Simulation summary

MgCd3SeTe3 (R3m), +3.6% shear strain between [11-20] and [0001] | PET-OMat-S (machine-learned potential) | ΔE vs. the undeformed cell: 1.635 meV/atom | τ: 0.430 GPa
Ca1 I1 N1 Sr1 (P-3m1, no. 164) | r2SCAN | static dielectric constant: 14